Calculated properties

Q: What does DFT-r2SCAN give for AuZn<sub>2</sub>AlTe<sub>4</sub> [I-42m, no. 121] (remark: doubtful)?
A: The total (electronic + ionic) dielectric constant is 12.

Q: What does N12 give for KInO<sub>2</sub> [P6<sub>3</sub>/mmc, no. 194] (+2% biaxial strain in the (11-20) plane, other dimensions held)?
A: The total (electronic + ionic) dielectric constant is 12.

Q: What does DFT-r2SCAN give for CaYLiS<sub>3</sub> [C2/m, no. 12]?
A: The total (electronic + ionic) dielectric constant is 17.

Task: estimate the DFT (LDA) result for Ca4H5F3 [P-43m].
Answer: total (electronic + ionic) dielectric constant 8

Q: What does DFT-PBEsol give for Ga<sub>2</sub>AlBP<sub>4</sub> [R3m, no. 160] (-0.75% biaxial strain in the (11-20) plane) (remark: doubtful)?
A: The total (electronic + ionic) dielectric constant is 12.

Q: What does DFT-r2SCAN give for K<sub>2</sub>H<sub>6</sub>GeO<sub>6</sub> [R-3, no. 148]?
A: The total (electronic + ionic) dielectric constant is 6.

Task: estimate the DFT-r2SCAN result for CsAgAu<sub>2</sub>Se<sub>2</sub> [C2/m, no. 12].
Answer: total (electronic + ionic) dielectric constant 8

Task: estimate the DFT-r2SCAN result for CsInO<sub>2</sub> [R-3m, no. 166].
Answer: total (electronic + ionic) dielectric constant 13

Task: estimate the DFT-r2SCAN result for Bi2ScAlO6 [R3] (-0.75% biaxial strain in the (0001) plane).
Answer: total (electronic + ionic) dielectric constant 42

Q: What does r2SCAN+D3(BJ)-ATM give for Mg<sub>2</sub>CdZnO<sub>4</sub> [P-42m, no. 111]?
A: The total (electronic + ionic) dielectric constant is 7.

Q: What does DFT-PBEsol give for CaLu<sub>2</sub>O<sub>4</sub> [Fd-3m, no. 227]?
A: The total (electronic + ionic) dielectric constant is 14.

Q: What does r2SCAN+D3(BJ) give for Mg<sub>2</sub>GeSiN<sub>4</sub> [I-4, no. 82]?
A: The total (electronic + ionic) dielectric constant is 8.